Crystal  Symmetry  Case  Method  Remark  Ionization energy [eV]
beta-yttrium disilicate  -  (110) facet, 16.1 Å thick film  DFT-PBE  -  6.36
SSeZn2  R3m, #160  (11-20) facet, 4.0 Å thick film  WC  -  6.03
CFO3RbSr  -  film with its surfaces parallel to the (11-20) planes, thickness ~8 Å, Se replacing the outermost O atoms  DFT (LDA)  -  5.22
GaNaSe2  I4/mcm, #140  (101) facet, 4.9 Å thick film  DFT-PBE  -  4.52
C  -  As substituting for C in a sheet, 1 in 32  DFT-HSE06  doubtful  4.80
VSnO4  Cmmm  (100) surface, 6.5 Å film  DFT-PBEsol  -  6.52
N3Sc2Y  Cmcm, #63  (001) facet, 11.7 Å thick film  DFT-PBEsol  -  3.40
In2GaAl2P5  Cm  (010) surface, 4.0 Å film  DFT-PBE  -  5.68
Bi4GeSnTe8  C2/m, #12  2D slab, 2 monolayers  DFT (LDA)  -  4.96
open-framework silicon (Si24)  -  (001) facet, 6.3 Å thick hydrogen-passivated film  DFT-r2SCAN  -  4.64
MoS2Se2W  Cm, #8  2D slab, 2 monolayers  r²SCAN+D3(BJ)  doubtful  4.91
Li2SnN2  P-3m1  (11-20) surface, 4.9 Å film  revPBE+D3(BJ)  -  4.13